DFT results

LaO₃Y (No. 1), neutral vacant O site (VO) (site 1 of 9), 30-atom supercell, elemental reference states by MACE-MPA-0 (machine-learned potential) => energy of formation 6.05 eV
IrSiTi (No. 62), neutral vacant Ir site (VIr), 24-atom supercell, elemental reference states by PBEsol => energy of formation 3.14 eV
CHfNNb (No. 160), neutral interstitial O atom (Oᵢ), 28-atom supercell, elemental reference states by SCAN (remark: doubtful: it includes the strain energy of another functional's geometry) => energy of formation 0.20 eV
Ge₂N₄Si (No. 9), neutral vacant Si site (VSi), 28-atom supercell, elemental reference states by LDA (remark: doubtful: it includes the strain energy of another functional's geometry) => energy of formation 10.55 eV
KO₃RbSn₂ (No. 166), neutral vacant Rb site (VRb), 28-atom supercell, elemental reference states by PET-MAD-S 1.6 (machine-learned potential) => energy of formation 2.49 eV
body-centered tetragonal OZn, neutral interstitial Li atom (Liᵢ), O-rich chemical potentials, 32 atoms per supercell, biaxial ε_∥ = +3% in (001) by PBEsol => energy of formation -0.75 eV
MoSe₄W (No. 187), neutral vacant Mo site (VMo), -1.6% biaxial (0001) strain, 24-atom supercell, elemental reference states by LAK (remark: doubtful: it includes the strain energy of another functional's geometry) => energy of formation 5.33 eV
CuLi₅O₂S (No. 123), neutral Li antisite on the Cu site (LiCu), 36-atom supercell, elemental reference states by PET-OMat-S+D3(BJ) (machine-learned potential) => energy of formation -1.80 eV
C₃Mo₂W (No. 187), neutral interstitial N atom (Nᵢ), 24-atom supercell, elemental reference states by PBEsol => energy of formation 3.78 eV
Al₃CuNiPt (No. 99), neutral vacant Pt site (VPt), 24-atom supercell, elemental reference states by LDA (remark: doubtful: it includes the strain energy of another functional's geometry) => energy of formation 1.61 eV
YIn2AlO6 (R3), neutral O vacancy (site 2 of 2), 40-atom cell, from the pure elements by r2SCAN => energy of formation 4.95 eV
MgO₃Zn₂ (No. 4), neutral vacant O site (VO) (next to 3 Mg and 1 Zn), 24-atom supercell, elemental reference states by r2SCAN => energy of formation 5.92 eV
NaAg2 (Fd-3m), neutral Na vacancy, 24-atom cell, Ag-rich by MACE-MPA-0 (machine-learned potential) => energy of formation 0.75 eV
O3-NaCoO2 (R-3m), neutral Na vacancy, 28-atom cell, from the pure elements by PBEsol => energy of formation 1.50 eV
Ir₃O₈Rh (No. 10), neutral vacant Ir site (VIr) (site 1 of 2), 24-atom supercell, elemental reference states by PBE => energy of formation 3.28 eV
AlGaSb₂ (No. 160), neutral vacant Ga site (VGa), 28-atom supercell, elemental reference states by PBE+D3(BJ) (remark: doubtful: it includes the strain energy of another functional's geometry) => energy of formation 2.17 eV
CuAu-ordered AsGa₂P (No. 115), neutral vacant P site (VP), 32-atom supercell, elemental reference states by MACE-MPA-0 (machine-learned potential) => energy of formation 2.82 eV
beta-MnO₂ (No. 136), neutral vacant Mn site (VMn), 24-atom supercell, Mn-rich conditions by LDA (remark: doubtful: it includes the strain energy of another functional's geometry) => energy of formation 7.21 eV
PtSeTe (No. 156), neutral Pt antisite on the Te site (PtTe), 27-atom supercell, elemental reference states by PET-MAD-S 1.6 (machine-learned potential) (remark: doubtful: it includes the strain energy of another functional's geometry) => energy of formation 0.92 eV
SiP, neutral Si-on-P antisite (site 1 of 3) in a sheet, 36-atom cell, P-rich by SCAN (remark: doubtful: it includes the strain energy of another functional's geometry) => energy of formation 2.38 eV
AlInO₃ (No. 155), neutral vacant Al site (VAl), 40-atom supercell, elemental reference states by PBEsol+D3 (remark: doubtful: it includes the strain energy of another functional's geometry) => energy of formation 11.92 eV
C₃GeSi₄ (No. 215), neutral Ge antisite on the Si site (GeSi), 32-atom supercell, elemental reference states by PBE (remark: doubtful: it includes the strain energy of another functional's geometry) => energy of formation 0.90 eV
Ta2TiC3 (P-3m1), neutral Ta vacancy, 24-atom cell, from the pure elements by PET-OMAD-S (machine-learned potential) => energy of formation 5.68 eV
GaAlNAs (R3m), neutral As-on-N antisite, 28-atom cell, from the pure elements by PBEsol => energy of formation -0.02 eV
spinel Hf₃N₄, neutral interstitial H atom (Hᵢ), 28-atom supercell, N-rich conditions by LDA (remark: doubtful: it includes the strain energy of another functional's geometry) => energy of formation 0.48 eV
BrI₃S₄Sb₄ (No. 6), neutral vacant S site (VS) (site 3 of 4), 24-atom supercell, elemental reference states by LDA (remark: doubtful: it includes the strain energy of another functional's geometry) => energy of formation 1.59 eV
PtSSe (P-3m1), neutral S interstitial, 24-atom cell, from the pure elements by vdW-DF-C09 (remark: doubtful: it includes the strain energy of another functional's geometry) => energy of formation 2.69 eV
Al3As2Sb (P3m1), neutral As-on-Sb antisite, 54-atom cell, from the pure elements by LAK (remark: doubtful: it includes the strain energy of another functional's geometry) => energy of formation -1.08 eV
InN₄Sc₂Y (No. 12), neutral Sc antisite on the Y site (ScY), 32-atom supercell, elemental reference states by PBE => energy of formation -0.38 eV
Na4HgP2 (R-3m), neutral P interstitial, 28-atom cell, from the pure elements by MACE-MPA-0 (machine-learned potential) => energy of formation 1.04 eV
N₄PSc₅ (No. 166), neutral vacant Sc site (VSc) (site 2 of 3), 30-atom supercell, elemental reference states by PET-OMat-S (machine-learned potential) => energy of formation 5.74 eV
GeSiO4 (P21/c), neutral Ge vacancy, 36-atom cell, from the pure elements by revTPSS (remark: doubtful: it includes the strain energy of another functional's geometry) => energy of formation 11.27 eV